[vdW-DF-cx] MoVPt2Se8 (P2), freestanding sheet, 2 layers thick: DOS within ~0.2 eV of EF = 0.222 states/eV per atom, spin polarization around the Fermi energy = -9.72 %, largest single-site spin moment (m_max) = 0.475 μB
[N12] AuCu2 (I4/mmm): DOS within ~0.2 eV of EF = 0.296 states/eV per atom, avg. Fermi velocity vF = 10.37 10⁵ m/s
[DFT-HSE06] HfTa2C2 (Immm), (010)-oriented surface, thickness t = 4.3 Å: DOS within ~0.2 eV of EF = 0.451 states/eV per atom
[WC] Cu2SiSe4 (I-42m): DOS within ~0.2 eV of EF = 0.780 states/eV per atom
[DFT-r2SCAN] CaZnGa3 (I4mm): DOS within ~0.2 eV of EF = 0.196 states/eV per atom
[DFT-PBEsol] CaNi3Sb2 (C2/m), (100)-oriented surface, thickness t = 7.1 Å: DOS within ~0.2 eV of EF = 0.824 states/eV per atom
[DFT-HSE06] MgSc4Al5 (P4/mmm), (110)-oriented surface, thickness t = 4.5 Å: DOS within ~0.2 eV of EF = 0.545 states/eV per atom
[DFT-r2SCAN] NbRhAu (I4mm), (110)-oriented surface, thickness t = 4.7 Å: DOS within ~0.2 eV of EF = 0.759 states/eV per atom
[vdW-DF2] Pd4Cu5 (I4/mmm), (110)-oriented surface, thickness t = 22.6 Å: DOS within ~0.2 eV of EF = 0.467 states/eV per atom
[HSEsol] Sc6CN2 (C2/m), (100)-oriented surface, thickness t = 20.6 Å: DOS within ~0.2 eV of EF = 0.467 states/eV per atom
[DFT-PBEsol] PtNi2, thin (001)-oriented layer, thickness ≈ 11 Å: DOS within ~0.2 eV of EF = 1.509 states/eV per atom, spin polarization around the Fermi energy = -62.58 %, largest single-site spin moment (m_max) = 0.799 μB
[DFT-PBEsol] RuPtNi3Al5 (P4mm), (110)-oriented surface, thickness t = 6.3 Å: DOS within ~0.2 eV of EF = 0.511 states/eV per atom